YCCl (space group C2/m, monoclinic), anion: C
functional: r²SCAN+rVV10
ΔE_rxn for hydrolytic decomposition yielding CH₄: -3.94 eV per H₂O